{"formula": "L12 Fe3Ni", "xc": "DFT-PBEsol", "net moment [μB per atom]": 1.55}
{"formula": "LaCu2F6", "sg": "C2/m", "xc": "hybrid DFT (HSE06)", "net moment [μB per atom]": 0.11}
{"formula": "RbGdO2", "sg": "R-3m", "case": "(11-20) surface, 7.0 Å film", "xc": "hybrid DFT (HSE06)", "net moment [μB per atom]": 1.75}
{"formula": "UN", "sg": "Fm-3m", "xc": "LDA (VWN)", "net moment [μB per atom]": 0.47}